Computed values

With v2-sregTM, we obtain for C substituting for O (4-fold site) in high-pressure clinoenstatite (MgSiO3) (space group C2/c) (4.17% C) a computed largest energy gap near the Fermi level of 2.057 eV and a computed energy separation between the highest filled and lowest empty states of 2.057 eV. Experimentally, undoped MgSiO3 (enstatite, Pbca) has a band gap of 8.8 eV (300 K, normal-incidence specular reflectance).

Calculations on the (10-11) surface of AlSnO3 (space group P-31m) (10.8 Å film) with r2SCAN+D3(BJ)-ATM yield a surface formation energy of 1.7 J/m2.

Calculations on the (100) surface of Ti4VIr3 (space group I4/mmm) (10.8 Å film) with r2SCAN yield a density of states N(E) averaged over approximately EF ± 0.2 eV of 0.602 states/eV per atom, a spin polarisation of the electronic states near the Fermi level of -29.56 % and a largest local magnetic moment (spin contribution) of 2.537 Bohr magnetons.

Calculations on TiS2 (space group I41/amd) with r2SCAN yield an a of 6.944 Å and a length of lattice vector c of 9.780 Å.